Task: estimate the DFT-r2SCAN result for Zn₂CuAl₃ (P-3m1).
Answer: energy of formation 0.09 eV/atom

Q: What does DFT-PBEsol give for Zr₄AuCu (I422)?
A: The computed band gap is 0.00 eV.